## Ni$_{2}$PuGe$_{2}$ in I4/mmm, no. 139
DFT (r2SCAN) results
density: 10.32 g/cm³
energy above competing phases: 8 meV/atom
cohesive energy: 4.64 eV/atom
states at Fermi level: 1.00 per eV per atom

## CoNaF$_{3}$ in Pnma, no. 62
DFT-PBE results
largest atomic moment: 2.51 μB
magnetisation: 0.00 T
lead of parallel spins over the best other order: -80 meV per magnetic atom
experiment: ordered moment = 3.4 μB (for Co, 4.2 K)

## Al$_{2}$Ga$_{2}$Sr$_{3}$ in Immm, no. 71
DFT (r2SCAN) results
net magnetic moment: 0.0 μB per atom

## VAg$_{2}$LiO$_{4}$ in Fdd2, no. 43
DFT (r2SCAN) results
net magnetic moment: 0.0 μB per atom

## Os$_{3}$Mn in P$\bar{6}$m2, no. 187
DFT (r2SCAN) results
volume: 14 Å³ per atom

## InAgRb$_{2}$I$_{6}$ in P2$_{1}$/c, no. 14
hybrid DFT (HSE06) results
computed least direct gap: 1.36 eV

## YMn6AlGe5 in P-6m2
DFT (r2SCAN) results
largest atomic moment: 3.19 μB
magnetisation: 0.00 T
size of the spin polarisation at Fermi level: 0.0 %
lead of parallel spins over the best other order: -35 meV per magnetic atom

## Heusler InPt$_{2}$Lu, compare: structure
DFT-PBE results
volume in PBE: 19.10 Å³ per atom
formation energy in PBE: -0.904 eV per atom